Computed values

compound & case & functional & result \\
\hline
gas-phase reaction BH2OCH(CH2N(CH3)2)(CH3) → CH3N(CH3)CH2CHCH2 + BH2OH & - & PBE0-D3(BJ) & TS imaginary mode frequency (absolute value) 1528 cm-1; stretched C-H bond length in the TS geometry (bond breaking) 1.60 Å; stretched C-O bond length in the TS geometry (bond breaking) 1.616 Å; O-H separation at the saddle point for the nascent bond 1.132 Å \\
gas-phase reaction Al(CH2CHCH2)(CH3)2 → Al(CH2CHCH)(CH3) + CH4 & - & PBE0-D3(BJ) & TS imaginary mode frequency (absolute value) 1400 cm-1; stretched C-H bond length in the TS geometry (bond breaking) 1.493 Å; stretched Al-C bond length in the TS geometry (bond breaking) 2.153 Å; C-H separation at the saddle point for the nascent bond 1.443 Å \\
the gas-phase reaction PH2(OiPr) → PH2(OH) + propene & - & PBE0-D3(BJ) & transition-state imaginary wavenumber (magnitude) 1444 cm-1; TS C-H bond distance (cleaving bond) 1.285 Å; TS O-C bond distance (cleaving bond) 2.137 Å; interatomic distance between oxygen and hydrogen in the transition state, for the bond that forms 1.367 Å \\
gas-phase reaction Zn(OEt)2 → Zn(OH)(OEt) + C2H4 & - & PBE0-D3(BJ) & transition-state imaginary wavenumber (magnitude) 1588 cm-1; TS C-H bond distance (cleaving bond) 1.532 Å; TS O-C bond distance (cleaving bond) 1.711 Å; interatomic distance between oxygen and hydrogen in the transition state, for the bond that forms 1.151 Å \\
the gas-phase reaction SnMe3(iBu) → SnHMe3 + Me2C=CH2 & - & PBE0-D3(BJ) & transition-state imaginary wavenumber (magnitude) 813 cm-1; TS C-H bond distance (cleaving bond) 1.806 Å; TS Sn-C bond distance (cleaving bond) 2.447 Å; interatomic distance between tin and hydrogen in the transition state, for the bond that forms 1.946 Å \\
the gas-phase reaction Hf(iPr)(NMe2)3 → HfH(NMe2)3 + propene & - & PBE0-D3(BJ) & transition-state imaginary wavenumber (magnitude) 228 cm-1; TS C-H bond distance (cleaving bond) 1.847 Å; TS Hf-C bond distance (cleaving bond) 2.546 Å; interatomic distance between hafnium and hydrogen in the transition state, for the bond that forms 1.899 Å \\
gas-phase reaction Rh(EtCp)(chd) → Rh(cyclo[CH2CHCHCHCHCH]) + EtCpH & EtCpH: 1-ethylcyclopentadiene, chd: 1,3-cyclohexadiene & PBE0-D3(BJ) & TS imaginary mode frequency (absolute value) 1504 cm-1; stretched C-H bond length in the TS geometry (bond breaking) 1.371 Å; stretched Rh-C bond length in the TS geometry (bond breaking) 2.818 Å; C-H separation at the saddle point for the nascent bond 1.404 Å \\
gas-phase reaction ZnCl2 + H2S → ZnCl(SH) + HCl & - & PBE0-D3(BJ) & transition-state imaginary wavenumber (magnitude) 432 cm-1; TS S-H bond distance (cleaving bond) 1.749 Å; TS Zn-Cl bond distance (cleaving bond) 2.438 Å; interatomic distance between chlorine and hydrogen in the transition state, for the bond that forms 1.496 Å; interatomic distance between zinc and sulfur in the transition state, for the bond that forms 2.272 Å \\
gas-phase reaction Mo(NtBu)2(NMe2)2 + HF → Mo(NtBu)2F(NMe2) + HNMe2 & - & PBE0-D3(BJ) & transition-state imaginary wavenumber (magnitude) 419 cm-1; TS F-H bond distance (cleaving bond) 1.175 Å; TS Mo-N bond distance (cleaving bond) 2.125 Å; interatomic distance between nitrogen and hydrogen in the transition state, for the bond that forms 1.232 Å; interatomic distance between molybdenum and fluorine in the transition state, for the bond that forms 2.628 Å \\
gas-phase reaction GeH3(NHMe) → GeH2 + MeNH2 & - & PBE0-D3(BJ) & transition-state imaginary wavenumber (magnitude) 1521 cm-1; TS Ge-H bond distance (cleaving bond) 1.614 Å; TS Ge-N bond distance (cleaving bond) 1.996 Å; interatomic distance between nitrogen and hydrogen in the transition state, for the bond that forms 1.485 Å \\
gas-phase reaction SiH3(tBu) → SiH2 + isobutane & - & PBE0-D3(BJ) & transition-state imaginary wavenumber (magnitude) 1056 cm-1; TS Si-H bond distance (cleaving bond) 1.489 Å; TS Si-C bond distance (cleaving bond) 2.375 Å; interatomic distance between carbon and hydrogen in the transition state, for the bond that forms 1.607 Å \\
gas-phase reaction Si(OEt)4 + H2O → Si(OH)(OEt)3 + EtOH & - & PBE0-D3(BJ) & transition-state imaginary wavenumber (magnitude) 887 cm-1; TS O-H bond distance (cleaving bond) 1.291 Å; TS Si-O bond distance (cleaving bond) 1.827 Å; interatomic distance between oxygen and hydrogen in the transition state, for the bond that forms 1.129 Å; interatomic distance between silicon and oxygen in the transition state, for the bond that forms 1.882 Å \\
gas-phase reaction Zr(N(CH3)2)3Cp → ZrH(N(CH3)2)2Cp + CH3NCH2 & - & PBE0-D3(BJ) & TS imaginary mode frequency (absolute value) 158 cm-1; stretched C-H bond length in the TS geometry (bond breaking) 2.27 Å; stretched Zr-N bond length in the TS geometry (bond breaking) 2.634 Å; Zr-H separation at the saddle point for the nascent bond 1.941 Å \\
the gas-phase reaction InEt3 + HF → InEt2F + C2H6 & - & PBE0-D3(BJ) & transition-state imaginary wavenumber (magnitude) 667 cm-1; TS F-H bond distance (cleaving bond) 1.092 Å; TS In-C bond distance (cleaving bond) 2.376 Å; interatomic distance between carbon and hydrogen in the transition state, for the bond that forms 1.507 Å; interatomic distance between indium and fluorine in the transition state, for the bond that forms 2.337 Å \\
gas-phase reaction Zr(nPr)(OMe)3 → ZrH(OMe)3 + propene & - & PBE0-D3(BJ) & transition-state imaginary wavenumber (magnitude) 352 cm-1; TS C-H bond distance (cleaving bond) 1.785 Å; TS Zr-C bond distance (cleaving bond) 2.515 Å; interatomic distance between zirconium and hydrogen in the transition state, for the bond that forms 1.912 Å \\
the gas-phase reaction SiMe3(NMe2) + NH3 → SiMe3(NH2) + HNMe2 & - & PBE0-D3(BJ) & transition-state imaginary wavenumber (magnitude) 996 cm-1; TS N-H bond distance (cleaving bond) 1.380 Å; TS Si-N bond distance (cleaving bond) 1.931 Å; interatomic distance between nitrogen and hydrogen in the transition state, for the bond that forms 1.193 Å; interatomic distance between silicon and nitrogen in the transition state, for the bond that forms 2.108 Å \\